Simulation summary

clean W(110) surface, reaction HfCp(NMe2)3 → Hf(C5H5)(NMe2)2* + NMe2* (HfCp(NMe2)3 = (cyclopentadienyl)tris(dimethylamido)hafnium) at a full inhibitor layer of 3-hexyne (bound by hexyne → C6H9* + ½ H2; 3.4 per nm²), 1.48 nm² supercell, gas pressure 10 Pa by transition-state theory on r2SCAN+rVV10 (remark: not checked against measurements; from a constrained structure, not a true saddle; the final products' energy is unknown; the inhibitors move aside, over an unknown barrier; with estimated vibrations) -> log10 of the net rate per site in s⁻¹, ignoring competing reactions (150 °C) -54.2, log10 of the net rate per site in s⁻¹, ignoring competing reactions (250 °C) -45.2, log10 of the net rate per site in s⁻¹, ignoring competing reactions (350 °C) -39.1
amorphous TiO2 surface with an OH density of 4.1 nm⁻², reaction O-H* + Hf(NMe2)4 → O-Hf(NMe2)3* + HNMe2 (Hf(NMe2)4 = tetrakis(dimethylamido)hafnium) at a full inhibitor layer of 3-hexyne (bound by hexyne + H* → C6H11*; 2.7 per nm²), 1.46 nm² supercell, gas pressure 10 Pa by transition-state theory on optB88-vdW//r2SCAN+rVV10 (remark: not checked against measurements; an unconfirmed saddle; one patch of a glass that a learned potential made; with estimated vibrations) -> log10 of the net rate per site in s⁻¹, ignoring competing reactions (150 °C) -7.7, log10 of the net rate per site in s⁻¹, ignoring competing reactions (250 °C) -7.5, log10 of the net rate per site in s⁻¹, ignoring competing reactions (350 °C) -7.3
amorphous HfO2 with 6.7 OH per nm², reaction C3H7Cl2OSi* + H2O → C3H8Cl2OSi + OH* at a full inhibitor layer of trichloro(propyl)silane (bound by Si(nPr)Cl3 + H* → SiC3H7Cl2* + HCl; 2.5 per nm²), 1.19 nm² cell, gas at 10 Pa by transition-state theory on ωB97M-V//r2SCAN+rVV10 (remark: r2SCAN+rVV10 missed its lab check on layers' densities and losses; one patch of a glass that a learned potential made; the loss may only thin the layer) -> log10 of the net rate per site in s⁻¹, ignoring competing reactions (150 °C) -5.3, log10 of the net rate per site in s⁻¹, ignoring competing reactions (250 °C) -3.5, log10 of the net rate per site in s⁻¹, ignoring competing reactions (350 °C) -2.9, log10 of the net rate per site in s⁻¹, ignoring competing reactions (450 °C) -2.4
clean Mo(110) surface, reaction Mo(PhEt)2 → C16H19Mo* + H* (by C-H scission; Mo(PhEt)2 = bis(ethylbenzene)molybdenum) at a full inhibitor layer of 3-hexyne (bound by hexyne → C6H9* + ½ H2; 3.3 per nm²), less one molecule per cell,, 1.54 nm² supercell, gas pressure 10 Pa by transition-state theory on optB88-vdW//r2SCAN+rVV10 (remark: not checked against measurements; a structure isn't fully relaxed; assumes that the H is carried off; with estimated vibrations) -> log10 of the net rate per site in s⁻¹, ignoring competing reactions (150 °C) 2.2, log10 of the net rate per site in s⁻¹, ignoring competing reactions (250 °C) 1.3, log10 of the net rate per site in s⁻¹, ignoring competing reactions (350 °C) 0.8
clean Cu(111) surface, reaction [CH3S]* + HfCl4 → Cl* + [CH3S]HfCl3 at a full inhibitor layer of methanethiol (bound by MeSH → CH3S* + ½ H2; 6.1 per nm²), less one molecule per cell,, 1.48 nm² supercell, gas pressure 10 Pa by transition-state theory on r2SCAN+rVV10 (remark: not checked against measurements; no saddle was found; the products lie above the transition state; with estimated vibrations) -> log10 of the net rate per site in s⁻¹, ignoring competing reactions (150 °C) -10.7, log10 of the net rate per site in s⁻¹, ignoring competing reactions (250 °C) -5.2, log10 of the net rate per site in s⁻¹, ignoring competing reactions (350 °C) -1.4
a-Si3N4 with an areal density of 4.3 per nm² for NH2 and 4.3 per nm² for NH, reaction [C5H7O2]* + MoO2Br2 → Br* + [C5H7O2]MoO2Br at a full inhibitor layer of acetylacetone (enol) (bound by Hacac + NH2* → C5H7O2* + NH3; 3.4 per nm²), less one molecule per cell,, 1.16 nm² supercell, gas pressure 10 Pa by transition-state theory on r2SCAN+rVV10 (remark: not checked against measurements; its edge-sharing tetrahedra may be unusually reactive; one patch of a glass that a learned potential made; the slab has a lower form; with estimated vibrations) -> log10 of the net rate per site in s⁻¹, ignoring competing reactions (250 °C) -17.6, log10 of the net rate per site in s⁻¹, ignoring competing reactions (400 °C) -13.8, log10 of the net rate per site in s⁻¹, ignoring competing reactions (550 °C) -11.3
amorphous SiO2 with a methylated surface, used as a model of SiOCH, having 2.8 Si-CH3 and 1.4 OH per square nanometer, reaction O-H* + MoO2Br2 → O-MoOBr2(OH)*, 1.45 nm² supercell, gas pressure 10 Pa by transition-state theory on optB88-vdW//r2SCAN+rVV10 (remark: r2SCAN+rVV10 missed its lab check on sticking probabilities; one patch of a glass that a learned potential made; the product can fall back, so it assumes a further step that takes 1 s; the slab may have a lower form; with estimated vibrations) -> log10 of the net rate per site in s⁻¹, ignoring competing reactions (150 °C) -7.2, log10 of the net rate per site in s⁻¹, ignoring competing reactions (250 °C) -8.6, log10 of the net rate per site in s⁻¹, ignoring competing reactions (350 °C) -9.5, log10 of the net rate per site in s⁻¹, ignoring competing reactions (450 °C) -10.2
clean Ru(0001) surface, reaction C4H9S* + NH3 → BuSH + NH2* at a full inhibitor layer of butanethiol (bound by BuSH → C4H9S* + ½ H2; 5.7 per nm²), 1.57 nm² supercell, gas pressure 10 Pa by transition-state theory on rev-vdW-DF2//r2SCAN+rVV10 (remark: r2SCAN+rVV10 missed its lab check on layers' densities and losses; a higher saddle may lie on the way; includes a rearrangement of the surface; the loss may only thin the layer) -> log10 of the net rate per site in s⁻¹, ignoring competing reactions (150 °C) -14.2, log10 of the net rate per site in s⁻¹, ignoring competing reactions (250 °C) -11.3, log10 of the net rate per site in s⁻¹, ignoring competing reactions (350 °C) -9.4, log10 of the net rate per site in s⁻¹, ignoring competing reactions (450 °C) -7.9
pristine TiN(100), reaction Mo(MeCp)(CO)2(NO) → O* + C8H7MoNO2* (Mo(MeCp)(CO)2(NO) = dicarbonyl(methylcyclopentadienyl)(nitrosyl)molybdenum) at a full inhibitor layer of bis(dimethylamino)dimethylsilane (bound by SiMe2(NMe2)2 → SiC4H12N* + C2H6N*; 1.1 per nm²), less one molecule per cell,, 1.78 nm² supercell, gas pressure 10 Pa by transition-state theory on r2SCAN+rVV10 (remark: not checked against measurements; an unconfirmed saddle; its electronic state is in doubt; with estimated vibrations) -> log10 of the net rate per site in s⁻¹, ignoring competing reactions (150 °C) 4.2, log10 of the net rate per site in s⁻¹, ignoring competing reactions (250 °C) 4.0, log10 of the net rate per site in s⁻¹, ignoring competing reactions (350 °C) 3.6
amorphous MoO3 with 4.1 OH per nm² (a model of molybdenum's native oxide), reaction [C2H5O]* + MoCl5 → Cl* + [C2H5O]MoCl4 at a full inhibitor layer of ethanol (bound by EtOH + OH* → C2H5O* + H2O; 3.4 per nm²), 1.46 nm² cell, gas at 10 Pa by transition-state theory on optB88-vdW//r2SCAN+rVV10 (remark: not checked against measurements; from a constrained structure, not a true saddle; in the adsorbed product the ligand only bridges to the surface; one patch of a glass that a learned potential made; the products lie above the transition state; with estimated vibrations) -> log10 of the net rate per site in s⁻¹, ignoring competing reactions (250 °C) 4.1, log10 of the net rate per site in s⁻¹, ignoring competing reactions (400 °C) 4.1, log10 of the net rate per site in s⁻¹, ignoring competing reactions (550 °C) 3.9
clean Co(0001) surface, reaction C2H3O2* → CH3* + CO2 at a full inhibitor layer of acetic acid (bound by AcOH → C2H3O2* + ½ H2; 6.8 per nm²), 1.47 nm² of surface per supercell by transition-state theory on rev-vdW-DF2//r2SCAN+rVV10 (remark: r2SCAN+rVV10 missed its lab check on layers' densities and losses; faster ways of decomposing weren't searched; other bonds change too; with estimated vibrations) -> log10 of the net rate per site in s⁻¹, ignoring competing reactions (150 °C) -12.3, log10 of the net rate per site in s⁻¹, ignoring competing reactions (250 °C) -7.4, log10 of the net rate per site in s⁻¹, ignoring competing reactions (350 °C) -4.1, log10 of the net rate per site in s⁻¹, ignoring competing reactions (450 °C) -1.7
Cu native-oxide surrogate, Cu2O(100) with 5.6 bridging OH per square nanometer, reaction Ru(tmm)(CO)3 → Ru(tmm)(CO)2* + CO (Ru(tmm)(CO)3 = tricarbonyl(trimethylenemethane)ruthenium) at a full inhibitor layer of acetylacetone (enol) (bound by Hacac + OH* → C5H7O2* + H2O; 2.8 per nm²), 1.43 nm² supercell, gas pressure 10 Pa by transition-state theory on rev-vdW-DF2//r2SCAN+rVV10 (remark: not checked against measurements; a higher saddle may lie on the way; from a constrained structure, not a true saddle; the constraint may raise the top; with estimated vibrations) -> log10 of the net rate per site in s⁻¹, ignoring competing reactions (150 °C) -37.4, log10 of the net rate per site in s⁻¹, ignoring competing reactions (250 °C) -30.5, log10 of the net rate per site in s⁻¹, ignoring competing reactions (350 °C) -25.8
amorphous Ta2O5 surface with an OH density of 4.7 nm⁻², reaction O-H* + Hf(MeCp)2Me(OMe) → O-Hf(MeCp)2Me* + MeOH (Hf(MeCp)2Me(OMe) = methoxo(methyl)bis(methylcyclopentadienyl)hafnium), 1.27 nm² supercell, gas pressure 10 Pa by transition-state theory on rev-vdW-DF2//r2SCAN+rVV10 (remark: this method missed its lab check on sticking probabilities; one patch of a glass that a learned potential made; the adsorbed molecule has a nearly broken bond; the slab has a lower form; with estimated vibrations) -> log10 of the net rate per site in s⁻¹, ignoring competing reactions (150 °C) 4.1, log10 of the net rate per site in s⁻¹, ignoring competing reactions (250 °C) 3.8, log10 of the net rate per site in s⁻¹, ignoring competing reactions (350 °C) 2.8, log10 of the net rate per site in s⁻¹, ignoring competing reactions (450 °C) 1.9
amorphous Si2N2O substrate exposing 1.7 NH2, 3.4 OH and 3.4 NH sites per square nanometer, reaction N-H* + PH2(tBu) → N-PH(tBu)* + H2 (PH2(tBu) = (tert-butyl)phosphine), 1.18 nm² supercell, gas pressure 10 Pa by transition-state theory on HSE06-D3(BJ)//r2SCAN+rVV10 (remark: r2SCAN+rVV10 missed its lab check on sticking probabilities; its edge-sharing tetrahedra may be unusually reactive; one patch of a glass that a learned potential made; the slab has a lower form; with estimated vibrations) -> log10 of the net rate per site in s⁻¹, ignoring competing reactions (150 °C) -21.8, log10 of the net rate per site in s⁻¹, ignoring competing reactions (250 °C) -17.7, log10 of the net rate per site in s⁻¹, ignoring competing reactions (350 °C) -15.0, log10 of the net rate per site in s⁻¹, ignoring competing reactions (450 °C) -12.9
amorphous Al2O3 with 7.2 OH per nm², reaction MoCl5 → MoCl4* + Cl* at a full inhibitor layer of butylsilane (bound by SiH3(nBu) + H* → SiC4H11* + H2; 2.7 per nm²), 1.11 nm² cell, gas at 10 Pa by transition-state theory on r2SCAN+rVV10 (remark: not checked against measurements; an unconfirmed saddle; one patch of a glass that a learned potential made; the product can fall back, so it assumes a further step that takes 1 s; the slab has a lower form; with estimated vibrations) -> log10 of the net rate per site in s⁻¹, ignoring competing reactions (250 °C) -8.9, log10 of the net rate per site in s⁻¹, ignoring competing reactions (400 °C) -10.0, log10 of the net rate per site in s⁻¹, ignoring competing reactions (550 °C) -10.7
AlN(0001) with 0.75 ML NH2 + 0.25 ML NH3 on the surface Al atoms, reaction N-H* + HfCl4 → N-HfCl3* + HCl, 1.00 nm² supercell, gas pressure 10 Pa by transition-state theory on ωB97M-V//r2SCAN+rVV10 (remark: r2SCAN+rVV10 missed its lab check on sticking probabilities; the polar slab has an unscreened field) -> log10 of the net rate per site in s⁻¹, ignoring competing reactions (150 °C) 0.9, log10 of the net rate per site in s⁻¹, ignoring competing reactions (250 °C) 3.2, log10 of the net rate per site in s⁻¹, ignoring competing reactions (350 °C) 3.9, log10 of the net rate per site in s⁻¹, ignoring competing reactions (450 °C) 3.6